DFT results

When an H atom (neighbours Ga at 1.68 Å (which has 4 O), Ga at 1.79 Å (4 O); nearest O at 2.43 and 2.60 Å) at an O vacancy holding two H (charge +2; as one H on metal and a hydroxyl; the missing O was bonded to 3 Ga; nearest metals Ga at 1.9 Å, Ga at 2.0 Å, Ga at 2.1 Å, Zn at 3.0 Å and Ga at 3.1 Å) in amorphous Ga-Zn mixed oxide with a molar Ga-to-Zn ratio of 5:1 is calculated with LAK on r2SCAN geometries (remark: such values missed their lab check, which had only other elements; a learned potential made the glass), the nuclear quadrupole coupling constant C_Q of ²H is 0.073 MHz and the EFG asymmetry parameter η is 0.35.
When the cleavage of SiH4* into SiH3* and H* on the (111) face of rhodium predosed with 2.5 Me-amd per square nanometre (1.57 nm² cell, Me-amd: N,N'-dimethylacetamidinate) is calculated with rev-vdW-DF2 (remark: not checked against measurements; it may split as it lands; a bond is so stretched that an adsorbate may be little more than its pieces), the energy of reaction with all species adsorbed separately is -2.66 eV.
When Se on a lattice site paired with a Ni interstitial defect in diamond cubic silicon (space group Fd-3m) (charge +1, spin 1/2, about Cs symmetry, nucleus: Si with 4 Si at 2.35 to 2.36 Å, 7.89 Å from the atom with the most spin, mean of 2 alike) is calculated with hybrid DFT (HSE06) (remark: probably depends on the cell's size), the Voronoi atomic spin population ρ is 0.011 electrons, the N_s↑ − N_s↓ in the atom's PAW sphere is 0.001 electrons and the spin-up minus spin-down p occupation in the atom's PAW sphere is 0.002 electrons.
We ran r2SCAN+rVV10 on the reaction Si-CH3 + H2S → Si-SH + CH4 of one molecule with one Si-CH3 bond in carbon-doped oxide (SiCOH) with one CH3 per Si (amorphous Si22C22O33H66 model) (on average for 3 bonds taken as representative) (remark: this method missed its lab check on reaction energies; the glass is a bond-switching model) and found that its final-state energy relative to the free reactant molecule and pristine glass (by-product in the gas phase, negative if exoergic) is -0.68 eV.